Computed values

Compound; Space group; Case; Method; Average DOS within approximately ±0.4 eV of the Fermi level [states/eV per atom]; ω_max(Γ) of the simulation cell [cm⁻¹]
Ti2TaNb; Pmm2; 1 + 1 superlattice; PBEsol; 1.498; 234.3